{"compound": "GeSiO4", "space_group": "C2221", "system": "neutral O interstitial, 24-atom cell, from the pure elements", "method": "MACE-MPA-0 (machine-learned potential)", "defect formation enthalpy ΔHf [eV]": 1.69}
{"compound": "HgCuBa₂S₄", "space_group": "P4/mmm", "system": "neutral Hg vacancy defect (Vac_{Hg}), pure-element reservoirs, 32-atom supercell", "method": "PBEsol+D3(BJ)", "remark": "doubtful: it includes the strain energy of another functional's geometry", "defect formation enthalpy ΔHf [eV]": 1.55}